Computed values

PdAuBi6 intermetallic (R-3, #148) was studied in HSE06 (remark: doubtful: it includes the strain energy of another functional's geometry), where its formation energy equals -0.06 eV atom⁻¹.
Within PBEsol, K2Na2ThO4 (C2/m) is found to have a formation energy of -2.16 eV atom⁻¹.
HfWO4 (Cmmm) was studied in PBEsol, where its formation energy equals -2.57 eV atom⁻¹.
Hf2Zr2CN (Cmmm, #65) was studied in HSE06 (remark: doubtful: it includes the strain energy of another functional's geometry), where its formation energy equals -1.03 eV atom⁻¹.
Within HSE06, BaTl2Mo2O8 (barium thallium molybdenum oxide) (R-3m, #166) is found to have a formation energy of -2.04 eV atom⁻¹.
La6CoSn2 intermetallic (P-62m, #189) was studied in PBEsol, where its formation energy equals -0.45 eV atom⁻¹.
CaPbGeO4 (Fdd2) was studied in PBEsol, where its formation energy equals -2.02 eV atom⁻¹.
Ti4Bi3Sb (titanium bismuth antimonide) (R3, #146) was studied in HSE06, where its formation energy equals -0.27 eV atom⁻¹.